{"compound": "ZnPd9Sc2", "space_group": "P4/mmm", "method": "r2SCAN meta-GGA", "EFG tensor eigenvalue V_zz for Sc [×10²¹ V/m²]": -0.10, "Sc quadrupolar asymmetry parameter η_Q": 0.00, "magnitude of e²qQ/h at the Sc site [MHz]": 0.533, "highest Sc NQR frequency [MHz]": 0.114, "EFG tensor eigenvalue V_zz for Zn [×10²¹ V/m²]": 0.17, "Zn quadrupolar asymmetry parameter η_Q": 0.00}
{"compound": "C6H4Cl5NSTe2", "space_group": "P-1", "method": "r2SCAN+rVV10", "EFG tensor eigenvalue V_zz for N [×10²¹ V/m²]": -4.36, "N quadrupolar asymmetry parameter η_Q": 0.14, "magnitude of e²qQ/h at the N site [MHz]": 2.15, "highest N NQR frequency [MHz]": 1.69, "EFG tensor eigenvalue V_zz for S [×10²¹ V/m²]": 9.73, "S quadrupolar asymmetry parameter η_Q": 0.33}
{"compound": "ScYCS", "space_group": "R3m", "method": "r2SCAN meta-GGA", "EFG tensor eigenvalue V_zz for Y [×10²¹ V/m²]": 0.90, "Y quadrupolar asymmetry parameter η_Q": 0.00, "EFG tensor eigenvalue V_zz for Sc [×10²¹ V/m²]": 0.45, "Sc quadrupolar asymmetry parameter η_Q": 0.00, "magnitude of e²qQ/h at the Sc site [MHz]": 2.38, "highest Sc NQR frequency [MHz]": 0.511}
{"compound": "Sn4Pt4La3", "space_group": "Immm", "method": "r2SCAN meta-GGA", "EFG tensor eigenvalue V_zz for Sn [×10²¹ V/m²]": 9.50, "Sn quadrupolar asymmetry parameter η_Q": 0.30}
{"compound": "orthorhombic KSCN", "method": "r2SCAN meta-GGA", "EFG tensor eigenvalue V_zz for N [×10²¹ V/m²]": -4.47, "N quadrupolar asymmetry parameter η_Q": 0.03, "magnitude of e²qQ/h at the N site [MHz]": 2.21, "highest N NQR frequency [MHz]": 1.67, "EFG tensor eigenvalue V_zz for S [×10²¹ V/m²]": 21.8, "S quadrupolar asymmetry parameter η_Q": 0.01}
{"compound": "GdCsSeS", "space_group": "P63mc", "method": "r2SCAN+rVV10", "EFG tensor eigenvalue V_zz for Cs [×10²¹ V/m²]": -16.2, "Cs quadrupolar asymmetry parameter η_Q": 0.00, "magnitude of e²qQ/h at the Cs site [MHz]": 1.34, "highest Cs NQR frequency [MHz]": 0.287, "EFG tensor eigenvalue V_zz for Gd [×10²¹ V/m²]": 4.67, "Gd quadrupolar asymmetry parameter η_Q": 0.01}
{"compound": "ReSbOF9", "space_group": "P21/c", "method": "r2SCAN+rVV10", "EFG tensor eigenvalue V_zz for Re [×10²¹ V/m²]": 47.9, "Re quadrupolar asymmetry parameter η_Q": 0.86, "magnitude of e²qQ/h at the Re site [MHz]": 2246, "highest Re NQR frequency [MHz]": 608, "EFG tensor eigenvalue V_zz for Sb [×10²¹ V/m²]": -12.7, "Sb quadrupolar asymmetry parameter η_Q": 0.86}
{"compound": "C11H10Br2N4", "space_group": "C2/c", "method": "r2SCAN+rVV10", "EFG tensor eigenvalue V_zz for Br [×10²¹ V/m²]": 75.8, "Br quadrupolar asymmetry parameter η_Q": 0.02, "magnitude of e²qQ/h at the Br site [MHz]": 566, "highest Br NQR frequency [MHz]": 283}
{"compound": "C10H22I2N10NiS2", "space_group": "P-1", "method": "r2SCAN+rVV10", "EFG tensor eigenvalue V_zz for Ni [×10²¹ V/m²]": -2.54, "Ni quadrupolar asymmetry parameter η_Q": 0.62, "magnitude of e²qQ/h at the Ni site [MHz]": 9.97, "highest Ni NQR frequency [MHz]": 5.29, "EFG tensor eigenvalue V_zz for S [×10²¹ V/m²]": -23.2, "S quadrupolar asymmetry parameter η_Q": 0.80}
{"compound": "Ga6Ba5F2", "space_group": "P-3c1", "method": "r2SCAN meta-GGA", "EFG tensor eigenvalue V_zz for Ga [×10²¹ V/m²]": -4.81, "Ga quadrupolar asymmetry parameter η_Q": 0.18, "magnitude of e²qQ/h at the Ga site [MHz]": 19.9, "highest Ga NQR frequency [MHz]": 10.0, "EFG tensor eigenvalue V_zz for F [×10²¹ V/m²]": 0.51, "F quadrupolar asymmetry parameter η_Q": 0.00}
{"compound": "Cd2MgSrF8", "space_group": "P2/m", "method": "r2SCAN meta-GGA", "EFG tensor eigenvalue V_zz for Sr [×10²¹ V/m²]": 10.2, "Sr quadrupolar asymmetry parameter η_Q": 0.33, "magnitude of e²qQ/h at the Sr site [MHz]": 74.9, "highest Sr NQR frequency [MHz]": 12.4, "EFG tensor eigenvalue V_zz for Mg [×10²¹ V/m²]": 0.55, "Mg quadrupolar asymmetry parameter η_Q": 0.71}
{"compound": "CrMo3B4", "space_group": "Imm2", "method": "r2SCAN meta-GGA", "EFG tensor eigenvalue V_zz for Cr [×10²¹ V/m²]": -2.10, "Cr quadrupolar asymmetry parameter η_Q": 0.43, "magnitude of e²qQ/h at the Cr site [MHz]": 7.61, "highest Cr NQR frequency [MHz]": 3.92}
{"compound": "InYBa3S6", "space_group": "R-3c", "method": "r2SCAN+rVV10", "EFG tensor eigenvalue V_zz for In [×10²¹ V/m²]": -1.67, "In quadrupolar asymmetry parameter η_Q": 0.00, "magnitude of e²qQ/h at the In site [MHz]": 31.2, "highest In NQR frequency [MHz]": 5.20, "EFG tensor eigenvalue V_zz for S [×10²¹ V/m²]": 4.53, "S quadrupolar asymmetry parameter η_Q": 0.23}
{"compound": "FeP4", "space_group": "P21/c", "method": "r2SCAN meta-GGA", "EFG tensor eigenvalue V_zz for Fe [×10²¹ V/m²]": -7.85, "Fe quadrupolar asymmetry parameter η_Q": 0.95}
{"compound": "ScGeSbO6", "space_group": "P42nm", "method": "r2SCAN meta-GGA", "EFG tensor eigenvalue V_zz for Sc [×10²¹ V/m²]": 2.72, "Sc quadrupolar asymmetry parameter η_Q": 0.12, "magnitude of e²qQ/h at the Sc site [MHz]": 14.5, "highest Sc NQR frequency [MHz]": 3.10, "EFG tensor eigenvalue V_zz for Ge [×10²¹ V/m²]": -2.22, "Ge quadrupolar asymmetry parameter η_Q": 0.40}
{"compound": "Na3Fr2Br5", "space_group": "C2/m", "method": "r2SCAN+rVV10", "EFG tensor eigenvalue V_zz for Fr [×10²¹ V/m²]": -7.90, "Fr quadrupolar asymmetry parameter η_Q": 0.03}